Computed values

formula & case & functional & remark & result \\
\hline
reaction Ru(dmpd)* → Ru(CH3C(CH2)CC(CH2)CH3)* + H* on Ru(10-11) & dmpd: 2,4-dimethylpentadienyl & r²SCAN+rVV10//rev-vdW-DF2 & this method puts whole depositions too far uphill & reaction energy (each species adsorbed separately) -0.27 eV \\
amorphous Si₃N₄ surface with 4.3 NH₂ nm⁻² and 4.3 NH nm⁻² & reaction N-H* + HfCpCl3 → N-Hf(C5H5)Cl2* + HCl (HfCpCl3 = trichloro(cyclopentadienyl)hafnium) at a full inhibitor layer of acetylacetone (enol) (bound by Hacac + NH2* → C5H7O2* + NH3; 3.4 per nm²), less one molecule per cell,, in-plane cell area 1.16 nm² & ωB97M-V//r²SCAN+rVV10 & not checked against measurements; its edge-sharing tetrahedra may be unusually reactive; one patch of a glass that a learned potential made; the separated products may be too high; the slab has a lower form & reaction energy (from the separated reactants to the separated products) 1.05 eV \\
Si transfer from adsorbed SiCH₃ to the Ni/Si-terminated NiSi(111) surface to give CH₃* and Si* & - & RPBE//rev-vdW-DF2 & not checked against measurements & reaction energy (each species adsorbed separately) -0.22 eV \\
ring cleavage of surface-bound cyclo[C(CCH)CCCHCH] to give the open-chain species CHCC(C)CHCHC* on Ir(211) & - & rev-vdW-DF2 & not checked against measurements & reaction energy (each species adsorbed separately) -0.39 eV \\
surface reaction CH₃NHCH_ads → CH₃NHC_ads + H_ads on single-crystal Ni(111) & - & rev-vdW-DF2 & not checked against measurements & reaction energy (each species adsorbed separately) -0.69 eV \\
surface reaction CHOH_ads → CH_ads + OH_ads at the N/Ti-terminated (100) surface of TiN & - & RPBE//rev-vdW-DF2 & not checked against measurements & reaction energy (each species adsorbed separately) -0.72 eV \\
the reaction AlClF2* → AlF2* + Cl* on Al/Rh-terminated RhAl(110) & - & optB88-vdW//rev-vdW-DF2 & this method puts whole depositions too far uphill & reaction energy (each species adsorbed separately) -0.05 eV \\
amorphous TiO2 with 4.1 OH per nm² & reaction O-H* + Hf(NMe2)4 → O-Hf(NMe2)3* + HNMe2 (Hf(NMe2)4 = tetrakis(dimethylamido)hafnium), 1.46 nm² cell & rev-vdW-DF2//r²SCAN+rVV10 & not checked against measurements; one patch of a glass that a learned potential made & reaction energy (from the separated reactants to the adsorbed products) -2.90 eV; reaction energy (from the separated reactants to the separated products) -1.65 eV; desorption energy of the gaseous product 1.25 eV \\
surface reaction Al(CH₃)F_ads → Al(CH₃)_ads + F_ads on single-crystal Mo(110) & - & r²SCAN+rVV10//rev-vdW-DF2 & this method puts whole depositions too far uphill & reaction energy (each species adsorbed separately) 0.09 eV \\
methylated amorphous SiO₂ with 2.8 × 10¹⁴ Si-CH₃/cm² and 1.4 × 10¹⁴ OH/cm² (SiOCH model) & reaction OH* + MeSH → SMe* + H2O (MeSH = methanethiol), in-plane cell area 1.45 nm² & ωB97M-V//r²SCAN+rVV10 & not checked against measurements; one patch of a glass that a learned potential made; the slab may have a lower form & reaction energy (from the separated reactants to the adsorbed products) 0.12 eV; reaction energy (from the separated reactants to the separated products) 0.42 eV; desorption energy of the gaseous product 0.31 eV \\
bare W(110) surface & reaction Hf(NEtMe)4 → C12H31HfN4* + H* (by C-H scission; Hf(NEtMe)4 = tetrakis(ethylmethylamido)hafnium) at a full inhibitor layer of pyridine (bound by pyridine → C5H4N* + ½ H2; 4.7 per nm²), in-plane cell area 1.48 nm² & rev-vdW-DF2//r²SCAN+rVV10 & not checked against measurements; the inhibitors move aside, over an unknown barrier & reaction energy (from the separated reactants to the adsorbed products) 0.77 eV \\
PH₂(a) → PH(a) + H(a) on CoSi(100)-Co/Si & - & RPBE//rev-vdW-DF2 & not checked against measurements & reaction energy (each species adsorbed separately) 0.02 eV \\
Al(C₂H₅)Cl₂(a) → Al(C₂H₅)Cl(a) + Cl(a) on IrAl(110)-Al/Ir & - & optB88-vdW//rev-vdW-DF2 & this method puts whole depositions too far uphill & reaction energy (each species adsorbed separately) 0.11 eV \\
otherwise H-covered Si(001)-2×1 & reaction Si2H5* → SiH* + SiH4(g) (elimination from an adsorbed fragment; the group's SiH3 leaves with one of its own H atoms) at the two atoms of one dimer (Ge-Si2H5 and Ge-H), 2.36 nm² cell & ωB97M-V//r²SCAN+rVV10 & not checked against measurements & reaction energy (to the separated products) 1.99 eV; reaction energy (to the adsorbed products, before desorption) 1.83 eV; desorption energy of the gaseous product 0.16 eV \\
hydrogenated amorphous silicon, with 10% H (modelled as H12Si108) & reaction Si-Si + NH3 → Si-NH2 + H-Si of one molecule with one Si-Si bond, at one 2.48 Å bond picked for a low transition state, with the attacked Si bonded to 1 H and 3 Si, and the leaving Si to 4 Si at angles of 101°, 118° and 126° to the bond & r²SCAN+rVV10 & this method missed its lab check on reaction energies; a learned potential made the glass; some cells of the glass have a lower form & reaction energy (from the free gas and the empty glass, negative if favourable) -0.60 eV \\
the reaction CH3CH* → CH3* + CH* on Si-terminated Mo3Si(110) & - & RPBE//rev-vdW-DF2 & not checked against measurements & reaction energy (each species adsorbed separately) -0.01 eV \\
the reaction SiHI3* → SiHI2* + I* on Si-terminated NiSi2(111) & - & RPBE//rev-vdW-DF2 & not checked against measurements & reaction energy (each species adsorbed separately) -1.10 eV \\
the reaction NiCl* + H* → Ni* + HCl* on Al/Ni-terminated NiAl(110) & - & RPBE//rev-vdW-DF2 & this method puts whole depositions too far uphill & reaction energy (each species adsorbed separately) 1.26 eV \\
the reaction Al(CH3CH(CH2)CH3)(Cp)* → Al(Cp)* + CH3CH(CH2)CH3* on Al-terminated Al3Ti(110) & - & r²SCAN+rVV10//rev-vdW-DF2 & this method puts whole depositions too far uphill & reaction energy (each species adsorbed separately) 0.00 eV \\
the reaction C2H4* → CH2CH* + H* on Ni-terminated δ-Ni2Si(100) (axes b < a < c) & - & optB88-vdW//rev-vdW-DF2 & not checked against measurements & reaction energy (each species adsorbed separately) 0.56 eV \\
amorphous HfO₂ with 6.7×10¹⁴ OH/cm² & reaction Hf(NMe2)4 → Hf(NMe2)3* + NMe2* (Hf(NMe2)4 = tetrakis(dimethylamido)hafnium), in-plane cell area 1.19 nm² & optB88-vdW//r²SCAN+rVV10 & not checked against measurements; one patch of a glass that a learned potential made & reaction energy (from the separated reactants to the adsorbed products) -1.18 eV \\
bare Cu(111) surface & reaction ethanedithiol → C2H5S2* + H* (by S-H scission; ethanedithiol = 1,2-ethanedithiol), in-plane cell area 0.88 nm² & rev-vdW-DF2//r²SCAN+rVV10 & not checked against measurements & reaction energy (from the separated reactants to the adsorbed products, with the surface annealed) -1.64 eV \\
RhCl₃ + B → RhCl₂ + BCl reaction with all species adsorbed on Rh(111) & - & optB88-vdW//rev-vdW-DF2 & this method puts whole depositions too far uphill & reaction energy (each species adsorbed separately) -0.56 eV \\
CH₃CH₂C(O)CCHCHCH + O → CH₃CH₂C(O)CCHCHC + OH reaction with all species adsorbed on Co(0001) & - & RPBE//rev-vdW-DF2 & not checked against measurements & reaction energy (each species adsorbed separately) 0.18 eV \\